tetragonal CoRhAl$_2$ (space group P4/mmm) by GGA-PBE -> average volume per atom 12.6 Å³/atom
Hg3SiTe (space group Pmmm) by MACE-MPA-0 (machine-learned potential) (remark: without LO-TO splitting) -> highest optical phonon frequency at Γ 214 cm⁻¹
orthorhombic Ti$_2$Hf$_3$Nb$_2$C$_7$ (space group Imm2) by GGA-PBE -> theoretical bandgap energy 0.00 eV
tetragonal Fe$_7$Co$_3$Pd$_3$Ni (space group P4mm), +3.6% biaxial strain parallel to (001), zero out-of-plane strain by GGA-PBE -> avg. NN distance r$_{NN}$ 2.588 Å, shortest bond length from Pd to its first coordination sphere 2.738 Å, first-shell Pd bond distance (max.) 2.826 Å